First-principles data

formula	space group	functional	compression modulus [GPa]
BaSrZrTiO6	F-43m	MACE-MPA-0+D3(BJ) (machine-learned potential)	164